Computed values

| Crystal | Case | Method | Remark | Transition-state Bader charge of the reacting Ru atom [e] | Transition-state Bader charge of the reacting Hf atom [e] | Transition-state Bader charge of the reacting I atom [e] |
|---|---|---|---|---|---|---|
| bare ruthenium(0001) | reaction HfI4 → HfI3* + I* at a full inhibitor layer of ethanol (bound by EtOH → C2H5O* + ½ H2; 5.7 per nm²), less one molecule per cell,, in-plane cell area 1.57 nm² | r²SCAN+rVV10 | the inhibitors move aside, over an unknown barrier | -0.07 | 1.97 | -0.22 |